DFT results

A neutral vacant C site in CHf2InTi (P4/mmm) (30-atom host supercell) was studied in r2SCAN meta-GGA, where its density of electronic states g(E) within roughly 0.4 eV on either side of the Fermi level equals 0.695 states/eV per atom.
Within DFT (PBEsol), a neutral vacant Mo site (site 1 of 3) in MoW (Amm2) (36-atom host supercell) (remark: doubtful) is found to have a density of electronic states g(E) within roughly 0.4 eV on either side of the Fermi level of 0.551 states/eV per atom.
Within HSE06 hybrid DFT, AsNb2PRh2 (P21/m) is found to have a density of electronic states g(E) within roughly 0.4 eV on either side of the Fermi level of 0.396 states/eV per atom and a mixing enthalpy with respect to Pnma NbRhP and Pnma NbRhAs of -2.388 meV/atom.
Within DFT (PBEsol), a neutral Sc-on-Pd antisite defect (13-fold site) in Pd6ScSn2 (P-62m) (27-atom host supercell) is found to have a density of electronic states g(E) within roughly 0.4 eV on either side of the Fermi level of 0.329 states/eV per atom.